First-principles data

We ran transition-state theory on r²SCAN+rVV10 on the reaction O-H* + Ru(tmm)(CO)3 → O-Ru(CO)3(tmm·H)* (Ru(tmm)(CO)3 = tricarbonyl(trimethylenemethane)ruthenium) at a full inhibitor layer of CF3COOH (bound by CF3COOH + OH* → C2O2F3* + H2O; 3.4 per nm²), less one molecule per cell, on OH-terminated amorphous SiO2 (4.1 OH nm⁻²) (in-plane cell area 1.45 nm², pressure of the gas 10 Pa) (remark: not checked against measurements; from a constrained structure, not a true saddle; one patch of a glass that a learned potential made; the slab has a lower form; with estimated vibrations) and found that its Arrhenius activation energy Ea with the adsorbed state as initial state, T = 250 °C is 1.18 eV, its log10(A / s⁻¹) for the reaction from the adsorbed state at 250 °C is 11.9, its log10 of the rate constant from the adsorbed state in s⁻¹ at 250 °C is 0.6, its decadic logarithm of the reverse reaction rate constant, k in s⁻¹, at 250 °C is 5.1 and its log10 of the forward rate per site in s⁻¹ at 250 °C, ignoring the reverse reaction is -7.6.